DFT results

Formula	Space group	Theory	Result
In7AlAs8	F-43m	r2SCAN+rVV10	volume 27 Å³/atom
Sb2O4(SO4)	P2/c	DFT-HSE06	net magnetic moment 0.0 μB/atom